Computed values

formula & symmetry & system & functional & remark & result \\
\hline
Zr5AlC2 & P-6m2 & substitutional tin impurity at the aluminum site, on 1 of 4 sublattice sites & DFT-r2SCAN & - & near-Fermi-level density of states (DOS, window half-width ≈ 0.4 eV) 0.482 states/eV per atom \\
Ba3CaMg & Cmcm & neutral magnesium vacancy, 30-atom supercell & DFT-r2SCAN & - & near-Fermi-level density of states (DOS, window half-width ≈ 0.4 eV) 1.387 states/eV per atom \\
Hf5VC2N4 & P3m1 & neutral carbon vacancy (next to 3 Hf and 3 V), relative to the pure elements, supercell of 48 atoms & SevenNet-0 (machine-learned potential) & - & formation enthalpy 1.07 eV \\
BaLaZn2Si2 & P-3m1 & substitutional cadmium impurity at the zinc site, on 1 of 8 sublattice sites & WC & - & near-Fermi-level density of states (DOS, window half-width ≈ 0.4 eV) 0.514 states/eV per atom \\
W5Mo3 & R32 & (10-10) slab, 10.2-Å-thick slab & vdW-DF2 & - & near-Fermi-level density of states (DOS, window half-width ≈ 0.2 eV) 0.909 states/eV per atom \\
GdTi7C8 & Fmmm & near configuration & PET-OMat-S (machine-learned potential) & - & defect–defect interaction energy (negative if attractive) -0.406 eV \\
NbMo15 & Pm-3m & neutral molybdenum vacancy (site 4 of 4), Nb-rich environment, 32 atoms per supercell & DFT-r2SCAN & - & formation enthalpy 3.15 eV \\
Sc5InSb2Te4 & P1 & - & DFT-r2SCAN & - & volume 27.0 Å³/atom \\
VCo8 & I4/mmm & - & DFT-r2SCAN & doubtful & near-Fermi-level density of states (DOS, window half-width ≈ 0.4 eV) 0.806 states/eV per atom; spin polarisation in the vicinity of the Fermi level -60.01 %; largest atomic spin magnetic moment 1.770 μB \\
TiPdSi & P-62m & (10-10) slab, 14.7-Å-thick slab & DFT-PBEsol & - & work function 4.55 eV \\
Sr3Sn2O7 & Cmcm & substitutional arsenic impurity at the oxygen site (site 1 of 4), on 1 of 28 sublattice sites & HISS & - & theoretical maximum gap around the Fermi energy 2.134 eV; theoretical E_gap (HOMO-LUMO) 2.134 eV; total magnetization of the cell 1 μB; largest atomic spin magnetic moment 0.467 μB \\
Cs6OTe2 & Fm-3m & - & DD-r2SCANH & - & theoretical maximum gap around the Fermi energy 3.294 eV; theoretical E_gap (HOMO-LUMO) 3.294 eV \\
Ru6NiAl7 & R-3 & Sn substituting for Al (next to 2 Ni and 6 Ru), 1 in 14 & DFT-r2SCAN & - & lattice parameter along the a axis 11.19 angstrom; unit-cell parameter c 5.153 angstrom; mean distance between the dopant and its 8 nearest neighbours 2.613 angstrom; change in average atomic volume 1.841 % \\
Sc4AuZn3 & P4/mmm & substitutional lithium impurity at the zinc site (site 3 of 3), on 1 of 12 sublattice sites & DFT-PBEsol & - & substitution energy E_sub 0.94 eV \\
Zr6Ga2Al & P-62m & - & DFT-r2SCAN & - & volume 20.9 Å³/atom \\
Mg4Ta3MnN8 & R-3m & - & DFT-r2SCAN & - & lattice parameter along the a axis 6.151 angstrom; unit-cell parameter c 15.22 angstrom \\